monoclinic Zr-Ga-Al compound Zr₃Ga₃Al (C2/m) by PET-MAD-S 1.6 (machine-learned potential) (remark: without LO-TO splitting) -> highest optical phonon frequency at Γ 359 cm^-1
rhombohedral Sr-Ni-Cu compound SrNiCu₂ (R-3m) by GGA-PBEsol (remark: without LO-TO splitting) -> highest optical phonon frequency at Γ 258 cm^-1
MnCo3Al2 (P4/mmm) by PET-OMat-S (machine-learned potential) (remark: without LO-TO splitting) -> highest optical phonon frequency at Γ 370 cm^-1
monoclinic CaLaCuTe₃ (calcium lanthanum copper telluride) (P2₁/m) by MACE-MPA-0 (machine-learned potential) (remark: without LO-TO splitting) -> highest optical phonon frequency at Γ 151 cm^-1
TlCuBiCl6 (C2) by GGA-PBEsol (remark: without LO-TO splitting) -> highest optical phonon frequency at Γ 268 cm^-1
TiTa2Si2 (P4/mbm) by PET-OMat-S (machine-learned potential) (remark: without LO-TO splitting) -> highest optical phonon frequency at Γ 476 cm^-1
CuFeSb (P4/nmm) by PET-OMat-S (machine-learned potential) (remark: without LO-TO splitting) -> highest optical phonon frequency at Γ 237 cm^-1
rhombohedral GaInSSe₂ (R3m) by vdW-DF2 (remark: without LO-TO splitting) -> highest optical phonon frequency at Γ 346 cm^-1